Computed values

Compound	Space group	Case	Functional	Remark	Result	experiment
HfSeTe	-	freestanding sheet	DFT (PBEsol)	-	electron work function 4.81 eV	-
t-hafnium(IV) oxide	-	-	PBE0@PBE	-	theoretical largest gap near EF 7.291 eV; theoretical E_LUMO − E_HOMO 7.291 eV	HfO2 (phase not stated): band gap = 6.0 eV (gate oxide)
BiCdO2Br	P2_1/m, No. 11	-	PBE+D3(BJ)	-	incompressibility 45 GPa	-
L10 NiPd	P4/mmm, No. 123	(110) face, film thickness 7.5 Å	DFT (PBEsol)	-	electron work function 5.10 eV	-
ScInN2	P4/mmm	(110) surface, 4.6 Å film	DFT (PBEsol)	-	conduction band minimum below the vacuum level 3.83 eV	-
Pd2CoTi3Ge3	Amm2, No. 38	(010) face, film thickness 5.7 Å	r2SCAN meta-GGA	-	electron work function 3.88 eV	-
V3Ti5Si8	Cmmm, No. 65	-	r2SCAN meta-GGA	-	electronic DOS in a window of about ±0.4 eV centered on the Fermi energy 0.609 states/eV per atom	-
ZnMg3O4	R-3m, No. 166	(11-20) face, film thickness 4.5 Å	HSE06 hybrid DFT	-	theoretical direct gap Eg,dir 2.090 eV	-
Mo2Se3Te	Pmc2_1, No. 26	-	PET-MAD-S 1.6+D3(BJ) (machine-learned potential)	-	ΔHf -0.63 eV/atom	-
Nb2TaZrN4	P3m1, No. 156	-	DFT (PBE)	-	electronic DOS in a window of about ±0.2 eV centered on the Fermi energy 0.203 states/eV per atom	-
NbNiSi	F-43m	(110) surface, 10.0 Å film	DFT (PBE)	-	surface energy per unit area 1.76 J m⁻²	-
TiZrHfSe6	-	indium replacing titanium in a sheet, 1/4 substitution	DFT (PBE)	-	electron work function 5.56 eV	-
NbTa3Se8	P-6m2, No. 187	iodine replacing selenium (site 3 of 4), 12.5% I-doped	PBE+D3(BJ)	-	electronic DOS in a window of about ±0.4 eV centered on the Fermi energy 0.432 states/eV per atom	-
MoSi2-type AlAu2	-	(001) face, film thickness 17.5 Å	r2SCAN meta-GGA	doubtful: it includes the strain energy of another functional's geometry	surface energy per unit area 1.30 J m⁻²	-
Pb4S2SeTe	R3m	(11-20) surface, 6.6 Å film	r2SCAN meta-GGA	-	conduction band minimum below the vacuum level 3.88 eV	-
CrMoC2	P-3m1, No. 164	(10-10) face, film thickness 7.3 Å	DFT (PBEsol)	doubtful	electron work function 4.69 eV	-